First-principles data

compound  case  theory  remark  log10 of the upper-bound first-order rate constant (s⁻¹) at 300 °C under 100 Pa of N2
gas-phase reaction OCHNCO → NCHO + CO  -  a collision-limit estimate on r2SCAN-D4//PBE0-D3(BJ) with Lindemann falloff  not checked against measurements; the products need a change of spin  -18.4
the gas-phase reaction CH3NHCN → CH3NCN + H  -  a collision-limit estimate on PBE0-D3(BJ) with Lindemann falloff  not checked against measurements  -16.5
gas-phase reaction NbCp(CO)4 → NbCp(CO)3 + CO  -  a collision-limit estimate on ωB97M(2)//PBE0-D3(BJ) with Lindemann falloff  not checked against measurements; a ground state's spin is unsure; the products need a change of spin  2.9
gas-phase reaction Rh(EtCp)(cod) → Rh(cod) + EtCp  cod: 1,5-cyclooctadiene  a collision-limit estimate on ωB97M(2)//PBE0-D3(BJ) with Lindemann falloff  not checked against measurements; far from the other functionals  -18.3
gas-phase reaction cyclo[C(CH2CH3)(SiCl3)CHCHCHCH] → EtCp + SiCl3  -  a collision-limit estimate on ωB97M(2)//PBE0-D3(BJ) with Lindemann falloff  not checked against measurements  -8.1
gas-phase reaction CH3CHCHC(CH3)O → CH3CHCHCO + CH3  -  a collision-limit estimate on CCSD(T)//PBE0-D3(BJ) with Lindemann falloff  not checked against measurements  -13.4
the gas-phase reaction Al(N(CH3)2)2(dmap) → Al(N(CH3)2)(dmap) + N(CH3)2  dmap: 1-dimethylamino-2-propoxide  a collision-limit estimate on ωB97M-V//PBE0-D3(BJ) with Lindemann falloff  not checked against measurements  -17.1
the gas-phase reaction Cu(hfac)(vtms) → Cu(vtms) + hfac  hfac: hexafluoroacetylacetonate, vtms: vinyltrimethylsilane, SiC5H12  a collision-limit estimate on ωB97M(2)//PBE0-D3(BJ) with Lindemann falloff  not checked against measurements  -25.5
gas-phase reaction Hf(N(CH3)2)3Cp → Hf(N(CH3)2)2Cp + N(CH3)2  -  a collision-limit estimate on ωB97M(2)//PBE0-D3(BJ) with Lindemann falloff  not checked against measurements  -14.7
the gas-phase reaction MoOI2 → MoI2 + O  -  a collision-limit estimate on PBE0-D3(BJ) with Lindemann falloff  not checked against measurements  -41.6
the gas-phase reaction Al(EtCp)Cl2 → Al(cyclo[C(CH2)CHCHCHCH])Cl2 + CH3  -  a collision-limit estimate on ωB97M(2)//PBE0-D3(BJ) with Lindemann falloff  not checked against measurements  -12.2
gas-phase reaction HfBr4 → HfBr3 + Br  -  a collision-limit estimate on r2SCAN-D4//PBE0-D3(BJ) with Lindemann falloff  not checked against measurements  -22.6
gas-phase reaction MoOI3 → MoOI2 + I  -  a collision-limit estimate on ωB97M-V//PBE0-D3(BJ) with Lindemann falloff  not checked against measurements; unsure, as CCSD(T) disagrees  -2.1
the gas-phase reaction Al(CH2CHCH2)I2 → AlI2 + CH2CHCH2  -  a collision-limit estimate on PBE0-D3(BJ) with Lindemann falloff  not checked against measurements  -4.1
gas-phase reaction Ni(EtCp)2 → Ni(EtCp)(CH3) + cyclo[C(CH2)CHCHCHCH]  -  transition-state theory on ωB97M-V//PBE0-D3(BJ) with Lindemann falloff  this method missed its lab check on main-group rates; a bond opens before this saddle, over an unknown barrier  -12.5
the gas-phase reaction Zr(N(CH3)2)4 → Zr(N(CH3)2)3 + N(CH3)2  -  a collision-limit estimate on r2SCAN-D4//PBE0-D3(BJ) with Lindemann falloff  not checked against measurements  -12.0